## K2Hf(PO4)2 in P-3
r2SCAN+rVV10 results
calculated density: 3.66 g cm⁻³
energy above the convex hull of competing phases: -20 meV per atom
cohesion energy: 5.82 eV atom⁻¹